Computed values

crystal, space group, case, theory, remark, result
HfFeNiSi2, "I-4m2, tetragonal", -, r²SCAN, without LO-TO splitting, highest Γ-point phonon frequency 534 cm^-1
Li3ClI2, "Imm2, orthorhombic", "+1.5% biaxial strain parallel to (001), zero out-of-plane strain", GGA-PBEsol, -, lowest optical-branch frequency at the BZ center (negative for an imaginary mode) 43.00 cm^-1; mean high-frequency relative permittivity 3.087; n∞ (orientational average) 1.757
HfV2Si6, "C222, orthorhombic", -, r2SCAN+SOC, -, V/N 13.7 Å³ per atom
AsTeCl, "P6_3mc, hexagonal", -, PET-MAD-S 1.6+D3(BJ) (machine-learned potential), -, modulus of rigidity (Hill average) 18.66 GPa; E_Hill 46.06 GPa; C11 65.65 GPa; C12 22.86 GPa; C13 15.02 GPa; C33 36.60 GPa
BaZn4Si3, "P4/mmm, tetragonal", -, mBEEF, -, D(E) averaged from about 0.2 eV below to about 0.2 eV above EF 0.209 states/eV per atom
WPd3, "P6_3/mmc, hexagonal", -, r²SCAN, -, V/N 14.9 Å³ per atom
IrRhZnGa, F-43m, +3% biaxial strain in the (110) plane, TM, -, D(E) averaged from about 0.2 eV below to about 0.2 eV above EF 0.263 states/eV per atom; average band velocity magnitude at EF 8.516 10⁵ m/s; strain energy Es 27.75 meV atom⁻¹; average of the two in-plane principal stresses (tension taken as positive) 10.40 GPa
Sc4As3Se, "Pm-3m, cubic", -, r2SCAN+SOC, -, D(E) averaged from about 0.2 eV below to about 0.2 eV above EF 0.221 states/eV per atom